First-principles data

compound; symmetry; theory; remark; energy relative to the composition-weighted average of SrPdAgGe₂ and SrPtAgGe₂ in their I4̄m2 forms [meV/atom]
Ag₂PtPdSr₂Ge₄; C222; r²SCAN+rVV10; doubtful: it includes the strain energy of another functional's geometry; -1.914